{"formula": "Ti4Cr2C3N3", "sg": "P3m1, trigonal", "xc": "GGA-PBEsol", "lattice constant a [Å]": 2.993, "lattice constant c [Å]": 14.31}
{"formula": "In8Ga8SiP11Sb4", "sg": "P3m1, trigonal", "xc": "r²SCAN", "lattice constant a [Å]": 8.178, "lattice constant c [Å]": 13.86}
{"formula": "WPd4", "sg": "R-3m, rhombohedral", "case": "Ag at the Pd position (next to 12 Pd), 1 in 28", "xc": "r²SCAN", "lattice constant a [Å]": 2.778, "lattice constant c [Å]": 33.91, "mean distance from the doped site to its 12 nearest neighbours [Å]": 2.803, "change in volume per atom [%]": 0.364}
{"formula": "CdHg4S2Se3", "sg": "I-4m2, tetragonal", "xc": "r²SCAN", "lattice constant a [Å]": 4.305, "lattice constant c [Å]": 30.30, "density [g/cm³]": 7.189, "mean distance to the nearest neighbour [Å]": 2.622, "shortest distance between two atoms [Å]": 2.562}